Relaxed structures from a DFT study of these cases:
- Ti on Si's site with added H near the interface of Si4O5N2 on Si(001)
- Ti on Si's site near the interface of Si4O5N2 on Si(001)

They can include metastable forms and reference structures, such as a clean host or a free molecule. Learned potentials proposed many of the starting structures, and made any amorphous part.

A periodic cell (H6N22O54Si153Ti, charge -2), relaxed in r2SCAN:
236
Lattice="11.5491 0 0 0 11.5491 0 -0.5436 -0.5228 28.8671" pbc="T T T"
O 10.907 7.284 0.153
O 0.389 11.341 0.282
O 3.29 11.309 0.307
Si 10.293 11.414 0.497
Si 9.293 3.83 0.565
O 5.133 6.014 0.589
Si 4.558 7.526 0.648
Si 4.933 11.242 0.625
Si 2.191 3.553 0.661
Si 5.187 3.275 0.83
Si 9.464 7.44 1.004
Si 2.26 7.578 1.022
Si 1.834 11.343 1.115
Si 9.542 1.778 1.807
O 5.547 8.07 1.822
Si 5.455 5.228 2.041
Si 1.776 5.514 2.032
Si 9.538 9.575 1.96
Si 5.464 1.446 2.133
Si 1.821 1.817 2.229
Si 9.365 5.506 2.225
Si 5.518 9.656 2.289
Si 1.8 9.418 2.38
Si 7.559 1.711 3.259
Si 11.333 1.841 3.406
Si 11.381 5.548 3.44
Si 7.372 5.598 3.415
Si 7.599 9.646 3.393
Si 3.632 5.548 3.514
Si 11.32 9.449 3.521
Si 3.675 1.714 3.634
Si 3.67 9.557 3.743
Si 7.454 3.638 4.734
Si 7.473 7.601 4.715
Si 7.555 -0.072 4.826
Si 11.329 7.494 4.827
Si 11.34 11.44 4.798
Si 3.664 3.672 4.926
Si 11.341 3.679 4.864
Si 3.672 7.506 4.886
Si 3.618 11.438 5.061
Si 9.447 -0.107 6.204
Si 1.706 3.661 6.248
Si 5.607 3.66 6.231
Si 9.366 3.674 6.165
Si 1.709 7.53 6.203
Si 9.377 7.531 6.152
Si 5.612 7.551 6.2
Si 5.631 11.415 6.24
Si 1.645 11.422 6.272
Si 9.379 5.61 7.529
Si 9.397 9.487 7.52
Si 1.694 1.765 7.639
Si 5.588 1.756 7.615
Si 9.396 1.78 7.601
Si 1.7 5.612 7.575
Si 5.6 5.617 7.562
Si 1.693 9.466 7.561
Si 5.576 9.474 7.574
Si 3.641 5.609 8.925
Si 7.5 5.612 8.942
Si 11.305 5.613 8.919
Si 3.621 9.482 8.926
Si 7.494 9.51 8.935
Si 11.317 9.506 8.902
Si 3.652 1.717 8.957
Si 7.476 1.72 9.001
Si 11.318 1.782 8.969
Si 11.267 7.585 10.234
Si 11.313 -0.145 10.324
Si -0.185 3.7 10.316
Si 3.669 3.659 10.272
Si 7.505 3.681 10.286
Si 3.61 7.556 10.28
Si 7.502 7.572 10.26
Si 3.642 -0.188 10.358
Si 7.418 11.354 10.43
Si 5.585 3.717 11.632
Si 9.423 3.651 11.634
Si 1.609 7.547 11.601
Si 5.582 7.699 11.587
Si 1.697 -0.181 11.682
Si 9.401 -0.161 11.707
Si 1.774 3.661 11.66
Si 9.395 7.624 11.662
Si 5.472 -0.208 11.859
Si 5.561 5.713 12.827
Si 9.466 5.621 12.863
Si 5.574 1.817 13
Si 1.725 5.61 12.97
Si 1.767 1.747 13.072
Si 9.451 1.761 13.07
Si 1.792 9.47 13.067
Si 9.302 9.514 13.125
Ti 3.715 7.868 13.169
Si 5.09 9.913 13.806
Si 7.503 5.817 14.068
Si -0.222 5.44 14.267
Si -0.207 9.396 14.337
Si -0.162 1.691 14.45
Si 7.49 1.747 14.388
Si 3.724 1.838 14.436
Si 3.72 5.662 14.387
Si 7.401 9.693 14.606
Si 7.339 3.88 15.294
Si -0.103 7.372 15.523
Si 4.054 -0.186 15.599
Si 7.511 7.583 15.627
Si -0.093 -0.283 15.785
Si -0.249 3.597 15.839
Si 3.626 3.794 15.768
Si 3.758 7.622 15.851
Si 7.721 0.024 16.09
Si 9.088 3.868 16.743
Si 9.501 7.1 16.75
Si 5.651 4.462 16.819
Si 1.975 -0.01 16.856
H 2.027 1.498 16.896
Si 5.745 6.802 16.94
Si 1.754 6.875 16.872
Si 1.706 4.389 17.048
Si 5.676 -0.003 17.304
Si 9.767 -0.042 17.449
N 9.309 5.441 17.398
O 8.339 2.795 17.814
O 1.411 7.8 18.212
O 5.437 10.149 18.216
O 6.061 3.968 18.377
N 9.804 7.641 18.403
O 10.283 1.128 18.516
N 5.697 1.364 18.458
O 2.028 3.706 18.529
O 6.26 6.992 18.517
O 9.526 10.252 18.468
Si 6.935 2.623 18.627
Si 9.725 6.015 18.923
Si 1.907 -0.087 19.254
Si 9.425 8.943 19.404
O 11.146 5.434 19.453
O 3.459 8.667 19.543
Si 4.476 9.941 19.527
N 3.605 -0.106 19.615
Si 1.85 8.355 19.647
Si 4.579 1.317 19.795
N 1.102 1.46 19.867
Si 7.154 7.072 19.859
Si 10.928 1.313 20.001
Si 1.96 3.023 19.993
N 7.835 8.669 20.001
N 1.223 9.977 20.001
O 7.441 2.334 20.136
N 8.505 5.932 20.106
N 3.513 2.52 20.576
O 1.392 7.09 20.667
O 7.589 -0.304 20.817
Si 0.474 5.691 20.796
O 10.407 9.027 20.755
O 5.442 9.697 20.808
O 10.668 -0.002 20.901
O 10.216 2.489 20.885
H 6.192 6.853 20.942
O 1.345 4.274 20.952
Si 7.046 9.739 21.055
Si -0.048 10.187 21.14
Si 7.08 1.185 21.24
N 5.4 1.158 21.364
Si 9.036 5.641 21.701
N 10.772 5.864 22.016
H 2.926 0.512 22.087
Si 3.901 1.605 22.069
Si 9.301 2.663 22.236
O 8.665 4.144 22.196
O 8.05 1.639 22.457
O 8.119 6.666 22.567
O 7.34 9.254 22.593
O 0.593 10.35 22.642
Si 7.244 7.801 23.302
O 5.653 7.418 23.361
O 3.954 2.045 23.647
O 10.212 2.457 23.552
H 1.278 4.74 23.718
Si 10.966 6.153 23.703
O 10.799 7.739 24.06
Si 1.024 10.875 24.137
H 7.079 4.373 24.326
N 0.865 5.455 24.303
O 3.234 8.075 24.327
O 2.526 -0.075 24.369
O 9.66 5.525 24.46
O 0.059 0.534 24.598
Si 4.717 7.502 24.678
Si 3.588 1.037 24.91
Si 10.502 1.66 24.922
N 7.839 7.741 24.912
N 0.883 9.473 25.11
N 7.115 4.941 25.162
Si 8.39 6.078 25.308
Si 10.909 8.747 25.331
O 4.92 0.267 25.419
O 4.608 6.015 25.361
O 9.792 9.908 25.426
Si 2.2 8.49 25.531
O 9.217 0.914 25.575
N 5.38 8.61 25.815
O 11.018 2.762 25.976
Si 1.347 5.539 25.959
Si 7.062 8.824 26.025
N 7.274 10.548 26.016
O 3.031 1.944 26.13
Si 5.737 5.132 26.161
O 1.814 7.067 26.21
Si 8.903 11.014 26.232
O 2.479 4.462 26.385
O 2.962 9.373 26.638
Si 5.932 -0.09 26.656
O 10.886 7.903 26.707
N 5.096 3.663 26.788
N 8.868 6.15 26.935
Si 3.401 3.28 27.015
N 0 5.245 26.998
Si 4.453 9.09 27.169
O 6.488 1.29 27.302
Si -0.397 3.603 27.345
O 6.294 6.027 27.408
Si 10.457 6.503 27.418
O 7.455 8.374 27.543
O 9.225 11.016 27.823
Si 6.073 2.744 27.933
Si 7.627 6.788 27.945
N 5.096 10.527 27.878
O 0.724 2.83 28.197
O 4.361 7.869 28.204
O 9.879 3.579 28.306
O 7.429 3.445 28.463
H 1.199 7.297 28.531
N 3.185 2.982 28.725

A periodic cell (H6N22O54Si153Ti), relaxed in r2SCAN:
236
Lattice="11.5491 0 0 0 11.5491 0 -0.5436 -0.5228 28.8671" pbc="T T T"
O 10.906 7.301 0.167
O 3.29 11.334 0.312
O 0.385 11.359 0.293
Si 10.29 11.427 0.491
Si 9.292 3.849 0.57
O 5.131 6.028 0.586
Si 4.557 7.54 0.647
Si 4.932 11.254 0.617
Si 2.188 3.561 0.655
Si 5.191 3.285 0.829
Si 9.459 7.455 1.004
Si 2.256 7.597 1.01
Si 1.834 11.36 1.114
Si 9.545 1.794 1.807
O 5.533 8.077 1.838
Si 5.455 5.243 2.033
Si 1.774 5.533 2.016
Si 9.534 9.591 1.953
Si 5.467 1.456 2.133
Si 1.82 1.833 2.232
Si 9.361 5.524 2.227
Si 5.512 9.669 2.282
Si 1.8 9.432 2.374
Si 7.562 1.727 3.255
Si 11.332 1.869 3.41
Si 7.368 5.619 3.408
Si 11.383 5.569 3.426
Si 7.595 9.665 3.381
Si 3.629 5.568 3.5
Si 11.318 9.469 3.508
Si 3.678 1.731 3.629
Si 3.667 9.576 3.737
Si 7.461 3.659 4.717
Si 7.47 7.624 4.695
Si 7.555 -0.055 4.812
Si 11.327 7.512 4.807
Si 11.335 11.46 4.783
Si 3.671 3.695 4.91
Si 11.344 3.714 4.86
Si 3.673 7.522 4.869
Si 3.615 -0.092 5.051
Si 9.373 7.551 6.127
Si 5.631 -0.11 6.221
Si 9.443 -0.09 6.19
Si 1.716 3.694 6.231
Si 5.616 3.685 6.208
Si 9.364 3.715 6.15
Si 1.707 7.547 6.179
Si 5.614 7.57 6.18
Si 1.639 -0.101 6.253
Si 5.619 5.639 7.545
Si 9.361 5.645 7.523
Si 1.677 9.486 7.531
Si 9.399 9.496 7.506
Si 1.689 1.796 7.611
Si 5.595 1.784 7.59
Si 9.399 1.814 7.564
Si 1.71 5.641 7.569
Si 5.585 9.495 7.551
Si 3.65 1.774 8.916
Si 11.312 1.812 8.936
Si 11.297 5.635 8.888
Si 3.668 5.652 8.904
Si 3.615 9.511 8.869
Si 7.498 9.509 8.921
Si 11.316 9.501 8.887
Si 7.49 1.772 8.961
Si 7.49 5.665 8.961
Si 3.629 7.608 10.249
Si 11.292 7.581 10.223
Si 7.455 -0.15 10.348
Si 3.634 -0.146 10.277
Si 11.307 -0.127 10.272
Si 3.664 3.702 10.253
Si 7.5 3.711 10.277
Si 11.339 3.722 10.283
Si 7.45 7.617 10.312
Si 1.699 -0.117 11.616
Si 1.745 3.697 11.619
Si 5.578 3.736 11.626
Si 9.416 3.657 11.627
Si 1.664 7.535 11.567
Si 9.407 7.613 11.623
Si 5.498 -0.174 11.718
Si 9.412 -0.153 11.677
Si 5.503 7.752 11.676
Si 9.451 5.627 12.856
Si 5.512 5.75 12.854
Si 1.704 9.466 12.888
Si 1.728 1.787 13.024
Si 5.563 1.801 12.992
Si 1.729 5.624 12.958
Si 9.436 1.757 13.056
Si 9.361 9.495 13.073
Si 5.337 9.577 13.284
Si 7.488 5.787 14.065
Si -0.229 5.452 14.254
Si 3.669 5.785 14.31
Si -0.189 9.417 14.342
Si -0.171 1.716 14.433
Si 7.474 1.729 14.377
Si 3.666 1.987 14.37
Si 7.444 9.629 14.509
Ti 3.166 9.562 14.921
Si 7.336 3.851 15.297
Si -0.102 7.378 15.532
Si 7.528 7.564 15.613
Si 3.604 3.914 15.717
Si -0.14 -0.245 15.781
Si 3.853 0.228 15.838
Si -0.272 3.607 15.831
Si 7.642 -0.02 16.044
Si 3.776 7.421 16.042
Si 9.073 3.863 16.764
Si 5.643 4.418 16.814
Si 9.503 7.094 16.776
H 2.199 9.677 16.816
Si 5.834 6.747 17
Si 1.683 6.816 16.973
Si 1.881 11.197 16.962
Si 1.687 4.336 17.057
Si 5.636 0.006 17.343
N 9.31 5.435 17.413
Si 9.714 -0.059 17.457
O 8.331 2.784 17.828
O 5.363 10.124 18.173
O 1.345 7.747 18.292
O 6.035 3.929 18.371
N 9.797 7.631 18.419
O 10.263 1.107 18.507
N 5.725 1.327 18.513
O 2.019 3.613 18.506
O 9.503 10.228 18.459
O 6.311 6.939 18.556
Si 6.937 2.609 18.663
Si 9.73 6.005 18.95
Si 1.887 -0.102 19.348
Si 9.415 8.931 19.425
O 11.161 5.439 19.463
O 3.435 8.644 19.534
Si 4.453 9.917 19.529
N 3.593 -0.124 19.626
Si 1.832 8.33 19.711
Si 4.578 1.295 19.833
N 1.081 1.433 19.882
Si 7.176 7.051 19.919
Si 10.897 1.295 20.007
Si 1.955 2.994 20.006
N 7.83 8.66 20.018
N 8.521 5.913 20.135
N 1.218 9.957 20.066
O 7.433 2.347 20.174
N 3.505 2.497 20.585
O 1.4 7.068 20.729
O 7.574 -0.306 20.814
Si 0.473 5.673 20.827
O 10.399 9.01 20.769
O 5.439 9.682 20.787
O 10.632 -0.027 20.887
O 10.197 2.476 20.882
O 1.345 4.251 20.938
H 6.189 6.836 20.977
Si 7.039 9.735 21.069
Si -0.076 10.178 21.185
Si 7.076 1.178 21.27
N 5.393 1.145 21.394
Si 9.043 5.625 21.741
N 10.777 5.842 22.04
H 2.921 0.507 22.107
Si 3.894 1.602 22.101
O 8.66 4.13 22.22
Si 9.301 2.651 22.254
O 8.055 1.62 22.478
O 8.122 6.674 22.569
O 7.328 9.254 22.603
O 0.553 10.381 22.676
Si 7.242 7.8 23.319
O 5.653 7.415 23.368
O 10.236 2.442 23.547
O 3.942 2.055 23.666
Si 10.974 6.151 23.728
H 1.232 4.681 23.776
O 10.81 7.738 24.07
Si 1.02 10.889 24.174
H 7.082 4.368 24.344
N 0.873 5.454 24.322
O 3.233 8.084 24.334
O 2.529 -0.073 24.38
O 9.656 5.526 24.465
O 0.075 0.553 24.653
Si 4.714 7.506 24.686
Si 3.585 1.041 24.932
Si 10.503 1.672 24.941
N 7.844 7.743 24.923
N 0.884 9.478 25.125
N 7.114 4.946 25.172
Si 8.391 6.079 25.323
Si 10.909 8.753 25.341
O 4.925 0.279 25.425
O 4.604 6.022 25.372
O 9.794 9.917 25.423
Si 2.204 8.499 25.541
O 9.211 0.926 25.575
N 5.383 8.617 25.818
O 10.993 2.796 25.981
Si 1.353 5.55 25.978
Si 7.065 8.831 26.032
N 7.276 10.555 26.018
O 3.027 1.947 26.15
Si 5.735 5.14 26.169
O 1.815 7.078 26.221
Si 8.904 11.023 26.228
O 2.48 4.47 26.403
O 2.966 9.384 26.646
Si 5.939 -0.079 26.659
O 10.88 7.915 26.719
N 5.097 3.669 26.796
N 8.871 6.153 26.948
Si 3.402 3.287 27.023
N 0.007 5.26 27.02
Si 4.458 9.102 27.169
O 6.497 1.297 27.31
Si -0.398 3.62 27.355
O 6.292 6.035 27.416
Si 10.458 6.515 27.432
O 7.457 8.383 27.55
O 9.226 11.029 27.821
Si 6.078 2.752 27.932
Si 7.624 6.796 27.948
N 5.1 10.54 27.88
O 0.722 2.829 28.197
O 4.371 7.888 28.214
O 9.89 3.603 28.332
O 7.43 3.456 28.472
H 1.194 7.324 28.523
N 3.186 2.99 28.736

A periodic cell (H6N22O54Si153Ti, charge -1, net moment 1 μB), relaxed in r2SCAN:
236
Lattice="11.5491 0 0 0 11.5491 0 -0.5436 -0.5228 28.8671" pbc="T T T"
O 10.905 7.3 0.162
O 3.291 11.335 0.307
O 0.386 11.361 0.289
Si 10.291 11.427 0.491
Si 9.292 3.849 0.57
O 5.133 6.03 0.585
Si 4.559 7.542 0.645
Si 4.933 11.256 0.616
Si 2.19 3.565 0.654
Si 5.193 3.288 0.829
Si 9.459 7.457 1.002
Si 2.259 7.601 1.009
Si 1.836 11.363 1.111
Si 9.547 1.795 1.806
O 5.538 8.081 1.831
Si 5.457 5.247 2.034
Si 1.777 5.537 2.014
Si 9.537 9.592 1.953
Si 5.469 1.458 2.131
Si 1.823 1.835 2.228
Si 9.362 5.526 2.225
Si 5.515 9.673 2.281
Si 1.803 9.437 2.373
Si 7.564 1.729 3.255
Si 11.336 1.871 3.408
Si 7.371 5.621 3.409
Si 11.387 5.573 3.422
Si 7.597 9.668 3.382
Si 3.631 5.571 3.5
Si 11.322 9.473 3.509
Si 3.68 1.733 3.628
Si 3.671 9.579 3.737
Si 7.465 3.662 4.718
Si 7.474 7.627 4.697
Si 7.559 -0.052 4.814
Si 11.341 -0.085 4.784
Si 11.334 7.515 4.806
Si 3.674 3.697 4.91
Si 11.353 3.718 4.854
Si 3.677 7.525 4.87
Si 3.619 -0.089 5.052
Si 9.376 3.72 6.143
Si 9.381 7.554 6.126
Si 5.635 -0.106 6.223
Si 9.45 -0.084 6.191
Si 1.72 3.698 6.232
Si 5.619 3.688 6.209
Si 1.712 7.55 6.182
Si 5.618 7.573 6.181
Si 1.644 -0.097 6.256
Si 5.622 5.641 7.547
Si 9.373 5.646 7.519
Si 1.683 9.489 7.535
Si 9.411 9.5 7.504
Si 1.695 1.802 7.614
Si 5.599 1.788 7.593
Si 9.414 1.825 7.559
Si 1.716 5.644 7.573
Si 5.59 9.498 7.553
Si 3.653 1.777 8.923
Si 7.506 1.787 8.95
Si 11.321 1.814 8.944
Si 11.305 5.642 8.894
Si 3.672 5.659 8.912
Si 7.502 5.664 8.95
Si 3.622 9.514 8.874
Si 7.509 9.512 8.914
Si 11.322 9.503 8.893
Si 11.308 7.585 10.235
Si 3.637 -0.143 10.283
Si 7.48 -0.134 10.325
Si 11.326 -0.127 10.283
Si 3.666 3.707 10.26
Si 7.502 3.719 10.279
Si 11.346 3.728 10.289
Si 3.631 7.614 10.26
Si 7.468 7.612 10.296
Si 1.709 -0.136 11.64
Si 1.748 3.708 11.632
Si 5.58 3.75 11.635
Si 9.418 3.658 11.627
Si 1.672 7.572 11.595
Si 9.413 7.611 11.624
Si 5.532 -0.156 11.684
Si 9.421 -0.163 11.677
Si 5.531 7.751 11.655
Si 9.451 5.626 12.861
Si 5.504 5.766 12.866
Si 1.728 1.786 13.024
Si 5.563 1.804 12.986
Si 9.437 1.751 13.049
Si 1.735 5.642 12.966
Si 1.722 9.478 12.963
Si 9.371 9.486 13.085
Si 5.41 9.593 13.215
Si 7.485 5.785 14.071
Si -0.228 5.446 14.259
Si 3.664 5.837 14.336
Si -0.194 9.405 14.344
Si -0.177 1.701 14.43
Si 7.475 1.723 14.371
Si 3.665 2.012 14.365
Si 7.458 9.626 14.496
Ti 3.369 9.597 14.897
Si 7.326 3.843 15.297
Si -0.109 7.367 15.543
Si 7.501 7.562 15.618
Si 3.587 3.938 15.701
Si -0.139 -0.256 15.778
Si -0.281 3.586 15.828
Si 3.827 0.314 15.884
Si 7.634 -0.025 16.04
Si 3.723 7.444 16.101
Si 9.064 3.851 16.763
Si 5.629 4.411 16.81
Si 9.487 7.083 16.766
H 2.259 9.672 16.79
Si 1.885 11.181 16.939
Si 5.793 6.74 16.999
Si 1.66 6.78 16.998
Si 1.664 4.322 17.06
Si 5.619 0.025 17.331
Si 9.712 -0.063 17.444
N 9.298 5.423 17.413
O 8.324 2.781 17.842
O 5.345 10.13 18.155
O 1.311 7.722 18.313
O 6.022 3.921 18.37
N 9.785 7.622 18.415
O 10.25 1.101 18.51
N 5.739 1.315 18.54
O 2.016 3.594 18.506
O 9.506 10.223 18.454
O 6.305 6.925 18.554
Si 6.93 2.609 18.674
Si 9.723 5.998 18.944
Si 1.875 -0.118 19.317
Si 9.412 8.927 19.414
O 11.15 5.431 19.468
O 3.426 8.636 19.527
Si 4.441 9.913 19.51
N 3.582 -0.131 19.631
Si 1.822 8.32 19.712
Si 4.572 1.281 19.835
N 1.072 1.421 19.884
Si 7.172 7.049 19.908
Si 10.892 1.285 20.002
Si 1.946 2.977 20.003
N 7.826 8.658 20.011
N 8.516 5.91 20.136
N 1.215 9.943 20.076
O 7.422 2.364 20.194
N 3.498 2.488 20.591
O 1.402 7.055 20.744
O 7.567 -0.305 20.816
Si 0.472 5.663 20.823
O 10.389 9.003 20.768
O 5.432 9.676 20.768
O 10.625 -0.034 20.891
O 10.19 2.466 20.883
O 1.338 4.24 20.939
H 6.194 6.84 20.977
Si 7.03 9.734 21.054
Si -0.081 10.17 21.18
Si 7.065 1.179 21.272
N 5.383 1.135 21.406
Si 9.039 5.619 21.735
N 10.774 5.835 22.04
H 2.908 0.501 22.115
Si 3.882 1.595 22.099
Si 9.293 2.643 22.249
O 8.658 4.125 22.226
O 8.048 1.614 22.484
O 8.123 6.663 22.578
O 7.316 9.249 22.592
O 0.538 10.375 22.681
Si 7.239 7.796 23.309
O 5.649 7.407 23.368
O 10.229 2.437 23.546
O 3.929 2.055 23.667
Si 10.971 6.147 23.722
H 1.27 4.719 23.751
O 10.805 7.736 24.068
Si 1.014 10.885 24.17
H 7.079 4.376 24.337
N 0.872 5.455 24.32
O 3.23 8.08 24.334
O 2.523 -0.079 24.387
O 9.66 5.524 24.474
O 0.072 0.55 24.659
Si 4.712 7.504 24.684
Si 3.579 1.039 24.929
Si 10.499 1.67 24.938
N 7.84 7.745 24.916
N 0.881 9.475 25.127
N 7.113 4.947 25.169
Si 8.39 6.081 25.317
Si 10.906 8.749 25.337
O 4.921 0.278 25.423
O 4.601 6.021 25.373
O 9.791 9.914 25.423
Si 2.201 8.497 25.541
O 9.209 0.924 25.577
N 5.38 8.617 25.814
O 10.989 2.792 25.981
Si 1.352 5.548 25.974
Si 7.062 8.831 26.025
N 7.273 10.554 26.015
O 3.027 1.944 26.153
Si 5.735 5.139 26.167
O 1.816 7.076 26.224
Si 8.902 11.02 26.227
O 2.48 4.468 26.399
O 2.964 9.383 26.645
Si 5.936 -0.08 26.654
O 10.878 7.913 26.716
N 5.097 3.668 26.793
N 8.867 6.155 26.945
Si 3.402 3.285 27.022
N 0.006 5.259 27.015
Si 4.457 9.102 27.166
O 6.494 1.297 27.307
Si -0.398 3.619 27.352
O 6.292 6.033 27.415
Si 10.456 6.513 27.427
O 7.453 8.383 27.544
O 9.224 11.025 27.82
Si 6.078 2.752 27.931
Si 7.623 6.798 27.946
N 5.099 10.539 27.877
O 0.725 2.831 28.192
O 4.372 7.886 28.209
O 9.893 3.604 28.333
O 7.434 3.453 28.465
H 1.196 7.327 28.522
N 3.188 2.993 28.735

A periodic cell (H6N22O54Si153Ti, charge -2, net moment 2 μB), relaxed in r2SCAN:
236
Lattice="11.5491 0 0 0 11.5491 0 -0.5436 -0.5228 28.8671" pbc="T T T"
O 10.907 7.299 0.16
O 3.294 11.331 0.293
O 0.399 11.353 0.264
Si 10.305 11.426 0.493
Si 9.293 3.842 0.569
O 5.137 6.028 0.581
Si 4.56 7.538 0.643
Si 4.935 11.257 0.62
Si 2.196 3.564 0.66
Si 5.196 3.285 0.833
Si 9.463 7.457 1.009
Si 2.263 7.597 1.012
Si 1.841 11.36 1.103
Si 9.549 1.789 1.802
O 5.549 8.086 1.813
Si 5.461 5.242 2.033
Si 1.779 5.532 2.014
Si 9.541 9.595 1.954
Si 5.473 1.455 2.129
Si 1.824 1.832 2.222
Si 9.364 5.519 2.222
Si 5.523 9.673 2.279
Si 1.808 9.437 2.371
Si 7.568 1.732 3.247
Si 11.339 1.865 3.401
Si 7.373 5.62 3.408
Si 11.388 5.574 3.42
Si 7.603 9.666 3.381
Si 3.635 5.57 3.497
Si 11.327 9.47 3.51
Si 3.682 1.734 3.622
Si 3.677 9.577 3.733
Si 7.46 3.66 4.72
Si 7.479 7.625 4.701
Si 7.564 -0.05 4.811
Si 11.344 -0.088 4.786
Si 11.352 3.715 4.849
Si 11.332 7.513 4.811
Si 3.672 3.697 4.909
Si 3.675 7.524 4.872
Si 3.625 -0.09 5.049
Si 9.377 3.718 6.14
Si 9.383 7.553 6.134
Si 5.639 -0.105 6.222
Si 9.452 -0.087 6.192
Si 1.718 3.7 6.231
Si 5.615 3.693 6.212
Si 1.712 7.551 6.186
Si 5.619 7.574 6.183
Si 1.65 -0.101 6.256
Si 5.613 5.644 7.548
Si 9.377 5.642 7.518
Si 1.685 9.488 7.538
Si 9.409 9.499 7.505
Si 1.697 1.801 7.612
Si 5.598 1.79 7.591
Si 9.416 1.824 7.557
Si 1.713 5.644 7.573
Si 5.589 9.5 7.551
Si 3.653 1.776 8.925
Si 7.507 1.79 8.946
Si 11.323 1.811 8.944
Si 11.304 5.64 8.896
Si 3.667 5.664 8.917
Si 7.5 5.665 8.944
Si 3.623 9.514 8.879
Si 7.508 9.515 8.914
Si 11.321 9.504 8.894
Si 11.306 7.586 10.237
Si 3.634 -0.143 10.288
Si 7.479 -0.131 10.323
Si 11.326 -0.128 10.287
Si 3.664 3.708 10.262
Si 7.499 3.721 10.275
Si 11.348 3.726 10.29
Si 3.626 7.616 10.27
Si 7.466 7.611 10.293
Si 1.708 -0.14 11.648
Si 1.747 3.706 11.635
Si 9.416 3.659 11.625
Si 5.579 3.752 11.633
Si 1.667 7.577 11.602
Si 9.41 7.613 11.622
Si 5.533 -0.151 11.683
Si 9.418 -0.16 11.676
Si 5.532 7.75 11.654
Si 9.45 5.628 12.859
Si 5.504 5.766 12.867
Si 1.726 1.785 13.028
Si 5.56 1.807 12.985
Si 9.434 1.753 13.049
Si 1.733 5.642 12.967
Si 1.723 9.476 12.979
Si 9.366 9.488 13.083
Si 5.415 9.597 13.21
Si 7.485 5.784 14.073
Si -0.231 5.447 14.26
Si 3.662 5.836 14.337
Si -0.202 9.408 14.345
Si -0.181 1.703 14.431
Si 7.471 1.727 14.372
Si 3.664 2.014 14.367
Si 7.457 9.627 14.497
Ti 3.388 9.598 14.895
Si 7.324 3.844 15.301
Si -0.116 7.37 15.543
Si 7.495 7.562 15.619
Si 3.586 3.938 15.702
Si -0.146 -0.255 15.778
Si -0.283 3.587 15.828
Si 3.826 0.319 15.888
Si 7.632 -0.023 16.04
Si 3.716 7.442 16.102
Si 9.063 3.852 16.763
Si 5.626 4.412 16.811
Si 9.481 7.086 16.765
H 2.258 9.673 16.797
Si 1.881 11.18 16.935
Si 5.787 6.74 16.999
Si 1.653 6.78 16.995
Si 1.662 4.324 17.056
Si 5.618 0.027 17.328
Si 9.708 -0.061 17.442
N 9.295 5.425 17.416
O 8.326 2.787 17.851
O 5.348 10.133 18.161
O 1.307 7.723 18.315
O 6.019 3.923 18.376
N 9.783 7.624 18.417
O 10.245 1.101 18.515
N 5.74 1.315 18.545
O 2.014 3.599 18.508
O 9.504 10.228 18.46
O 6.301 6.926 18.558
Si 6.929 2.613 18.676
Si 9.721 6 18.942
Si 1.873 -0.117 19.31
Si 9.411 8.928 19.414
O 11.148 5.432 19.471
O 3.425 8.638 19.532
Si 4.44 9.916 19.511
N 3.579 -0.129 19.634
Si 1.82 8.322 19.711
Si 4.571 1.282 19.834
N 1.071 1.424 19.885
Si 7.171 7.049 19.907
Si 10.891 1.286 20.002
Si 1.945 2.979 20
N 7.825 8.659 20.013
N 8.515 5.911 20.137
N 1.213 9.944 20.075
O 7.419 2.367 20.198
N 3.497 2.489 20.591
O 1.401 7.057 20.746
O 7.565 -0.304 20.82
Si 0.471 5.664 20.823
O 10.386 9.006 20.771
O 5.429 9.678 20.772
O 10.626 -0.031 20.896
O 10.189 2.467 20.885
O 1.337 4.241 20.941
H 6.196 6.841 20.98
Si 7.028 9.734 21.055
Si -0.081 10.171 21.179
Si 7.061 1.18 21.273
N 5.381 1.135 21.407
Si 9.039 5.62 21.735
N 10.773 5.835 22.041
H 2.903 0.503 22.114
Si 3.879 1.595 22.097
O 8.657 4.126 22.227
Si 9.292 2.643 22.251
O 8.045 1.615 22.486
O 8.123 6.664 22.578
O 7.315 9.249 22.593
O 0.54 10.374 22.68
Si 7.239 7.797 23.31
O 5.65 7.407 23.366
O 10.227 2.436 23.548
O 3.927 2.055 23.665
Si 10.971 6.147 23.723
H 1.264 4.713 23.753
O 10.806 7.736 24.065
Si 1.015 10.884 24.169
H 7.084 4.372 24.337
N 0.872 5.455 24.319
O 3.232 8.078 24.331
O 2.524 -0.079 24.384
O 9.66 5.525 24.473
O 0.074 0.55 24.654
Si 4.714 7.503 24.685
Si 3.581 1.039 24.929
Si 10.502 1.669 24.94
N 7.841 7.745 24.916
N 0.882 9.474 25.123
N 7.114 4.948 25.167
Si 8.39 6.082 25.32
Si 10.907 8.748 25.336
O 4.923 0.276 25.418
O 4.605 6.019 25.371
O 9.793 9.914 25.419
Si 2.203 8.496 25.539
O 9.212 0.921 25.578
N 5.381 8.618 25.811
O 10.996 2.792 25.978
Si 1.354 5.546 25.975
Si 7.062 8.831 26.026
N 7.275 10.553 26.011
O 3.028 1.944 26.149
Si 5.737 5.137 26.168
O 1.818 7.075 26.219
Si 8.904 11.018 26.231
O 2.483 4.467 26.393
O 2.967 9.386 26.637
Si 5.936 -0.082 26.654
O 10.88 7.911 26.712
N 5.099 3.667 26.789
N 8.87 6.156 26.944
Si 3.405 3.285 27.025
N 0.006 5.258 27.012
Si 4.457 9.101 27.167
O 6.496 1.297 27.297
Si -0.393 3.617 27.355
O 6.296 6.036 27.41
Si 10.457 6.511 27.429
O 7.455 8.383 27.543
O 9.229 11.019 27.819
Si 6.08 2.749 27.934
N 5.101 10.537 27.873
Si 7.626 6.798 27.952
O 0.737 2.837 28.187
O 4.365 7.876 28.196
O 9.892 3.596 28.324
O 7.44 3.452 28.45
H 1.2 7.327 28.524
N 3.193 2.991 28.731
